Within DD-PBE0 on HSE06 geometries, Sn on the Hf site neighboring the O self-interstitial in baddeleyite-type HfO2 (charge -1, spin 1/2, about C1 symmetry, nucleus: O with 2 O at 2.04 to 2.31 Å and 3 Hf at 2.10 to 2.34 Å, part of the defect and with the most spin) (remark: this charge is never the stable one) is found to have an isotropic ¹⁷O hyperfine constant A_iso of -52.3 MHz, an axial component of the ¹⁷O hyperfine tensor, (A∥ − A_iso)/2 of -96.5 MHz, a quadrupolar coupling constant χ of oxygen-17 of -8.71 MHz and a Voronoi spin population of the atom of 0.593 electrons.